compound & system & functional & remark & log10 of the net rate per site in s⁻¹, ignoring competing reactions (250 °C) & log10 of the net rate per site in s⁻¹, ignoring competing reactions (400 °C) & log10 of the net rate per site in s⁻¹, ignoring competing reactions (550 °C) \\
\hline
bare cubic TaN(100), distorted & reaction MoO2Cl2 → MoOCl2* + O* at a full inhibitor layer of pyridine (bound by pyridine → C5H4N* + ½ H2; 5.2 per nm²), surface cell area 1.54 nm², p = 10 Pa & transition-state theory on optB88-vdW//r²SCAN+rVV10 & not checked against measurements; the adsorbed precursor is ionized, so this holds only at about one per cell; the ideal slab's distortion is peculiar to this cell; the product can fall back, so it assumes a further step that takes 1 s; the reference layer relaxed to a lower form; with estimated vibrations & -9.1 & -9.2 & -10.2 \\